Computed values

crystal	symmetry	case	theory	remark	result
zinc-blende GeSi	F-43m	holes	r2SCAN+SOC	The undoped crystal's own electrons and holes change the coefficient by 10 μV/K or more up to 10¹⁹ per cm³ at 900 K, and the second set's often at heavier doping and lower temperature too. Those values hang on the gap, and on giving electrons and holes the same relaxation time. r2SCAN usually makes a gap too narrow. HSE06 gives these bands a gap of 1.04 eV	Seebeck coefficient at 600 K and a carrier concentration of 1e+18 cm⁻³ 544 μV/K; Seebeck coefficient at 600 K and a carrier concentration of 1e+19 cm⁻³ 354 μV/K; Seebeck coefficient at 600 K and a carrier concentration of 1e+20 cm⁻³ 180 μV/K; Seebeck coefficient at 600 K and a carrier concentration of 1e+21 cm⁻³ 61 μV/K
Ce1 Hf3 O8	#1	-	r²SCAN	-	rms displacement of Ce along the a axis at 298 K 0.056 Å; square root of the b-axis mean-square displacement of Ce at 298 K 0.059 Å; rms displacement of Ce along c at 298 K 0.060 Å; rms displacement of Hf along the a axis at 298 K 0.057 Å; square root of the b-axis mean-square displacement of Hf at 298 K 0.057 Å; rms displacement of Hf along c at 298 K 0.056 Å